Computed values

compound & functional & remark & result \\
\hline
amorphous Ge49Se40Te11 & r2SCAN+rVV10 & a learned potential made the glass & vibrational specific heat (harmonic, T = 500 K) 0.302 kJ/(kg K); vibrational specific heat (harmonic, T = 600 K) 0.304 kJ/(kg K) \\
non-crystalline SiBZnNaOx (Si:B:Zn:Na = 39:26:23:12) & r2SCAN with HSE06's shift & a learned potential made the glass & computed Tauc band gap 5.025 eV; n at 633 nm 1.544 \\